| Formula | Symmetry | Functional | Remark | Average electron effective mass [m0] |
|---|---|---|---|---|
| C10H24Cu2N4O8 | P-1 | r²SCAN+D4 | not the ground state; doubtful | 5.35 |
| Ga4B3N7 | R3m | PBEsol | - | 0.43 |